product-complex minimum on the gas-phase potential energy surface for the protolysis Rh(CH2CHCH2)3 + CH3SH → Rh(CH2CHCH2)2(CH3S) + CH3CHCH2, singlet | ωB97X-D3(BJ) | d(Rh–C) for the bond broken by the reaction 2.25 Å | Mayer bond order of the reaction's scissile Rh–C bond 0.94 | d(H–S) for the bond broken by the reaction 3.81 Å | Mayer bond order of the reaction's scissile H–S bond 0.00 | separation of the rhodium and sulfur atoms between which the reaction forms a bond 2.37 Å | rhodium-sulfur bond order from Mayer analysis for the bond that the reaction forms 0.86